Simulation summary

When SiH3Cl [Cmc21] (at 1 GPa) is calculated with DFT-LDA, the effective mass of electrons is 0.74 mₑ.